compound	system	method	remark	formation energy (charge -1) [eV]	formation energy (charge -2) [eV]	formation energy (charge -3) [eV]
melt-quenched amorphous InGaZnO4	V_Ga defect, mean over sites, Fermi level at the valence band's top, against α-Ga	DFT-r2SCAN	the same calculation in HSE06 failed its lab check; a learned potential made the glass	7.74	8.61	9.38